Computed values

monoclinic Se7Ta2TeW2 (Pm) was studied in HSE06+D3(BJ), where its formation energy equals -0.70 eV/atom.
The (010) surface of Sr2GeO4 (Fddd) (5.2 Å film) was studied in rigid-ion Morse (force field), where its surface energy equals 0.61 J/m2.
the orthorhombic AlP3Si(100) surface (Pnma) (5.9 Å thick) was studied in WC (remark: doubtful: it includes the strain energy of another functional's geometry), where its surface energy equals 0.62 J/m2.
Within DFT (PBEsol), a substitutional Pb impurity at the Al site (next to 8 Al and 6 Mo) in tetragonal Al3Mo4 (I4/mmm) (1 out of 15) is found to have a substitution energy of 1.89 eV.
A neutral Ba-on-K antisite in rhombohedral BaK2Mo2O8 (R-3m) (26-atom supercell) was studied in DFT (PBEsol), where its net spin moment of the cell equals 0.999 μB and its largest spin moment on one atom equals 0.312 μB.
A neutral C interstitial in IrRh (R-3m) (32-atom cell) was studied in DFT (PBEsol), where its density of states within about 0.4 eV of the Fermi level equals 1.127 states/eV per atom.
the quaternary Heusler CoFeSnTi(110) surface (4.2 Å thick) was studied in SOGGA (remark: doubtful), where its density of states within about 0.2 eV of the Fermi level equals 1.385 states/eV per atom, its spin polarisation near the Fermi level equals -36.83 % and its largest spin moment on one atom equals 1.868 μB.
orthorhombic Bi3OSr5 (Fmmm) was studied in DFT (PBEsol), where its lattice constant a equals 12.35 Å, its lattice constant b equals 12.40 Å and its lattice constant c equals 15.24 Å.
Within SevenNet-l3i5 (machine-learned potential), tetragonal Ir4Mn (I4/m) (remark: not the ground state) is found to have a lowest optical phonon at the zone centre (negative if imaginary) of 96.11 cm⁻¹.
tetragonal Co2Ni (I41/amd) was studied in r2SCAN meta-GGA, where its net magnetic moment equals 1.46 μB/atom.
Within MS-B86bl, MgYSc4Se8 (R3m) is found to have a density of states within about 0.4 eV of the Fermi level of 0.511 states/eV per atom.
Within mBEEF, a substitutional As impurity at the Zn site in stannite Cu2SiTe4Zn (1 out of 4) (remark: doubtful) is found to have a net spin moment of the cell of 0.111 μB and a largest spin moment on one atom of 0.029 μB.
orthorhombic AuSbTe2 (Cmmm) was studied in rev-vdW-DF2, where its density of states within about 0.4 eV of the Fermi level equals 0.504 states/eV per atom.
The (100) surface of Cs2CuBrCl6 (I4/mmm) (11.2 Å film) was studied in HSE06 hybrid DFT, where its calculated band gap equals 1.53 eV.
Within r²SCAN+SOC, the (010) surface of In3NAsSb (Cm) (8.2 Å film) is found to have an electron affinity of 4.18 eV.
Within HSE06 hybrid DFT, Pd7Ag6 (R-3m) (remark: doubtful: it includes the strain energy of another functional's geometry) is found to have a formation energy of -0.04 eV/atom.
A substitutional As impurity at the P site (site 2 of 2) in monoclinic O8P2W (C2/m) (1 out of 8) was studied in HSE03, where its calculated widest gap near the Fermi level equals 3.399 eV and its calculated gap between filled and empty levels equals 3.399 eV.
Within DFT (PBEsol), a neutral O interstitial in hexagonal In2PtY6 (P-62m) (27-atom supercell) is found to have a density of states within about 0.4 eV of the Fermi level of 1.171 states/eV per atom.
tetragonal Fe4MnNiPt4 (P4mm) was studied in MS-B86bl (remark: not the ground state), where its density of states within about 0.4 eV of the Fermi level equals 0.666 states/eV per atom, its spin polarisation near the Fermi level equals -45.18 % and its largest spin moment on one atom equals 3.761 μB.
Within r²SCAN+D3(BJ), a neutral Ca vacancy in Ca2ScRh7P3 (I-4m2) (26-atom cell, from the pure elements) is found to have a formation energy of 4.35 eV.
Within optB88-vdW, the tetragonal AlGa2Ta(100) surface (I4/mmm) (7.6 Å thick) is found to have a work function of 4.58 eV.
Ce2NiGa10 (I4/mmm) was studied in DFT (PBEsol), where its lattice constant a equals 4.262 Å and its lattice constant c equals 25.77 Å.
Within r²SCAN+D3(BJ), a free-standing 2D crystal of monoclinic S5SeSn2Zr (Cm) (thickness of 2 layers) is found to have an electron affinity of 5.60 eV.
Within HSE06 hybrid DFT, a neutral Br vacancy in a sheet of AgBrCl (36-atom cell) (remark: doubtful: the run may have ended in a false, metastable or unconverged electronic or spin state) is found to have a work function of 6.97 eV.